Formula; Space group; Case; Functional; Remark; Result
wurtzite GaN; P63mc, #186; rhenium-on-gallium substitution (Re_Ga), net spin 0 μB at charge +4 and 1 μB at charge +3; DD-r2SCAN; "an unsure charge correction; such values missed their lab check"; "Franck–Condon relaxation energy in charge state +4 after a vertical transition from charge state +3 0.61 eV; S (q = +4, from the q = +3 geometry) 12; effective vibrational energy ħΩ of the charge +4 state along the +4/+3 configuration coordinate 45 meV; Franck–Condon relaxation energy in charge state +3 after a vertical transition from charge state +4 0.64 eV; S (q = +3, from the q = +4 geometry) 12; effective vibrational energy ħΩ of the charge +3 state along the +4/+3 configuration coordinate 46 meV"
4H-SiC; P63mc, #186; arsenic–vacancy defect pair (As_Si–V_C), on the hexagonal site of C and the hexagonal site of Si, net spin 1 μB at charge +2 and 0 μB at charge +1; HISS; such values missed their lab check; "Franck–Condon relaxation energy in charge state +2 after a vertical transition from charge state +1 0.50 eV; S (q = +2, from the q = +1 geometry) 11; effective vibrational energy ħΩ of the charge +2 state along the +2/+1 configuration coordinate 38 meV; Franck–Condon relaxation energy in charge state +1 after a vertical transition from charge state +2 0.49 eV; S (q = +1, from the q = +2 geometry) 11; effective vibrational energy ħΩ of the charge +1 state along the +2/+1 configuration coordinate 40 meV"
beta-Si3N4; -; selenium-on-nitrogen substitution (Se_N), on the N site with 3 Si neighbours at a mean 1.73 Å, net spin 1 μB at charge +2 and 0 μB at charge +1, in a metastable form at charge +1; HISS; such values missed their lab check; "Franck–Condon relaxation energy in charge state +2 after a vertical transition from charge state +1 0.79 eV; S (q = +2, from the q = +1 geometry) 12; effective vibrational energy ħΩ of the charge +2 state along the +2/+1 configuration coordinate 57 meV; Franck–Condon relaxation energy in charge state +1 after a vertical transition from charge state +2 0.90 eV; S (q = +1, from the q = +2 geometry) 13; effective vibrational energy ħΩ of the charge +1 state along the +2/+1 configuration coordinate 62 meV"
diamond cubic Si; -; selenium–oxygen defect pair (Se_Si–O_i), net spin 0 μB at charge +2 and 1 μB at charge +1; HISS; such values missed their lab check; "Franck–Condon relaxation energy in charge state +2 after a vertical transition from charge state +1 0.22 eV; S (q = +2, from the q = +1 geometry) 8.8; effective vibrational energy ħΩ of the charge +2 state along the +2/+1 configuration coordinate 25 meV; Franck–Condon relaxation energy in charge state +1 after a vertical transition from charge state +2 0.08 eV; S (q = +1, from the q = +2 geometry) 4.6; effective vibrational energy ħΩ of the charge +1 state along the +2/+1 configuration coordinate 17 meV"
InGaZnO4; P2/m, #10; lithium–vacancy defect pair (Li_Zn–V_In), with its cations ordered, on the In site with 6 O neighbours at a mean 2.19 Å, net spin 1 μB at charge -1 and 2 μB at charge -2, in a metastable form at charge -1; HSE06; "may be a broken-symmetry spin state; one charge is never the lowest (negative U); from an extrapolated curve; such values missed their lab check"; "Franck–Condon relaxation energy in charge state -1 after a vertical transition from charge state -2 0.78 eV; S (q = -1, from the q = -2 geometry) 24"
monoclinic HfO2; P21/c; As on Hf's site, net spin 0 μB at charge -3 and 1 μB at charge -4; r2SCAN; "one charge is never the lowest (negative U); the same atoms are lower as another defect; a lower electronic state was found; it has rearranged away from the named sites; one charge would lose its carrier to a band; such values missed their lab check"; Franck–Condon relaxation energy in charge state -3 after a vertical transition from charge state -4 2.76 eV
monoclinic ZrO2; -; rhenium-on-zirconium substitution (Re_Zr), net spin 1 μB at charge -4 and 0 μB at charge -5; HSE06; "one charge is never the lowest (negative U); such values missed their lab check"; "Franck–Condon relaxation energy in charge state -4 after a vertical transition from charge state -5 0.77 eV; S (q = -4, from the q = -5 geometry) 18; effective vibrational energy ħΩ of the charge -4 state along the -4/-5 configuration coordinate 33 meV; Franck–Condon relaxation energy in charge state -5 after a vertical transition from charge state -4 0.71 eV; S (q = -5, from the q = -4 geometry) 17; effective vibrational energy ħΩ of the charge -5 state along the -4/-5 configuration coordinate 33 meV"
α-Al2O3; R-3c, #167; osmium-on-aluminum substitution (Os_Al), net spin 1 μB at charge 0 and 0 μB at charge -1; DD-r2SCAN; such values missed their lab check; "Franck–Condon relaxation energy in charge state 0 after a vertical transition from charge state -1 1.19 eV; S (q = 0, from the q = -1 geometry) 16; effective vibrational energy ħΩ of the charge 0 state along the 0/-1 configuration coordinate 67 meV; Franck–Condon relaxation energy in charge state -1 after a vertical transition from charge state 0 1.15 eV; S (q = -1, from the q = 0 geometry) 15; effective vibrational energy ħΩ of the charge -1 state along the 0/-1 configuration coordinate 64 meV"
quartz (SiO2); P3221, #154; carbon interstitial (C_i), net spin 1 μB at charge +1 and 0 μB at charge 0; r2SCAN; "one charge is never the lowest (negative U); the same atoms are lower as another defect; such values missed their lab check"; "Franck–Condon relaxation energy in charge state +1 after a vertical transition from charge state 0 1.10 eV; S (q = +1, from the q = 0 geometry) 17; effective vibrational energy ħΩ of the charge +1 state along the +1/0 configuration coordinate 53 meV; Franck–Condon relaxation energy in charge state 0 after a vertical transition from charge state +1 1.25 eV; S (q = 0, from the q = +1 geometry) 18; effective vibrational energy ħΩ of the charge 0 state along the +1/0 configuration coordinate 60 meV"